DFT results

Calculations on tetragonal UPTe in I4/mmm with r²SCAN yield an interband ε2 at 3 eV of 13 and an interband ε2 at 5 eV of 9.6.

With r²SCAN, we obtain for rhombohedral PtAlO2 in R-3m a wavelength at the reflectance minimum of 560 nm and a reflectivity at the dip wavelength of 28 %.